Simulation summary

rev-vdW-DF2 predicts that the band of the Si-O stretch of O bonded to Hf and Si (one mode per cell) at the reacting site after the step Hf-O-H* + GaMe3 → Hf-O-GaMe2* + CH4 (earlier: HfCl4 binds at O-H and loses Cl as HCl, then H2O replaces the grafted group's Cl with OH, releasing HCl (three times)) on alpha-cristobalite SiO2 (101) surface carrying 4.9 × 10¹⁴ single silanols/cm² (1.6 nm² surface cell) (remark: such values missed their lab check in r2SCAN+rVV10; the product may have lower forms) has a harmonic wavenumber of 1003 cm-1. PBEsol at r²SCAN's lattice predicts that a phosphorus-on-indium antisite defect in zinc-blende InP (F-43m) (charge 0, C3v symmetry, local vibrational mode: the 2nd highest of 6, mostly of atoms other than the defect's P, 2-fold degenerate, in a phonon gap) (remark: its lab check passed, but had no case like this) has a harmonic wavenumber (64-site cell, one k-point) of 276 cm-1. DFT-PBEsol gives the band of the bend of OH bonded to Ga (one mode per cell) at the reacting site after the step O-SiH3* + H2O → O-SiH2(OH)* + H2 (earlier: SiH3(NiPr2) binds at O-H and loses NiPr2 as HNiPr2) on amorphous InGaZnO4 with 6.9 OH/nm² (1.2 nm² surface cell) (remark: such values missed their lab check in r2SCAN+rVV10; one small patch, and a learned potential made the glass; the product may have lower forms) a harmonic wavenumber of 824 cm-1. rev-vdW-DF2 predicts that the band of the symmetric C-H stretch of CH3 bonded to three Ru (3 modes per cell) at the reacting site after the step AlMe2* → AlMe* + Me* (earlier: AlMe3 monomer dissociates at its bond to Me) on clean (0001) surface of ruthenium (1.0 nm² surface cell) (remark: such values missed their lab check in r2SCAN+rVV10; one Me had left the Al atom beforehand, which the equation doesn't show; the product may have lower forms) has a harmonic wavenumber (intensity-weighted mean) of 2692 cm-1. RPBE at r²SCAN's lattice predicts that Si on La's site next to interstitial O in hexagonal La2O3 (P-3m1) (charge -1, at a 4-fold site of O, C1 but nearly Cs symmetry, local vibrational mode: the highest of 5, mainly a stretch of Si-O) (remark: its lab check passed, but had no case like this; the structure may be metastable in r2SCAN) has a harmonic wavenumber of 877 cm-1. PBEsol at r²SCAN's lattice predicts that a defect pair of a substitutional phosphorus impurity at the nitrogen site and a nitrogen self-interstitial in wurtzite GaN (charge 0, Cs symmetry, local vibrational mode: the 3rd highest of 4, shared by the defect's N and P, in a phonon gap) (remark: its lab check passed, but had no case like this) has a harmonic wavenumber of 380 cm-1. HSE06 at r²SCAN's lattice gives interstitial N next to interstitial N in wurtzite AlN (P63mc) (charge -2, Cs symmetry, local vibrational mode: the 2nd highest of 2, an asymmetric N-N-Al stretch) a harmonic wavenumber of 1071 cm-1. r²SCAN+rVV10 gives the band of the scissor of NH2 bonded to Hf (one mode per cell) at the reacting site before the step N-Hf(NH2)(NEtMe)2* + NH3 → N-Hf(NH2)2(NEtMe)* + HNEtMe (earlier: Hf(NEtMe)4 binds at N-H and loses NEtMe as HNEtMe, then NH3 replaces the grafted group's NEtMe with NH2, releasing HNEtMe) on β-Si3N4(0001) functionalized with NH2 at 6.0/nm² and NH at 6.0/nm² (1.5 nm² surface cell) (remark: such values missed their lab check in r2SCAN+rVV10) a harmonic wavenumber of 1549 cm-1 and a harmonic wavenumber with D in place of H of 1149 cm-1.